First-principles data

1. CsTlCl₂ (R3̄m, rhombohedral): r²SCAN+rVV10 shifted to the HSE06 gap refractive index at long wavelengths 1.79, electronic permittivity 3.22, refractive index at 589 nm 1.84, birefringence at long wavelengths 0.014, birefringence at 589 nm 0.016, Abbe number 27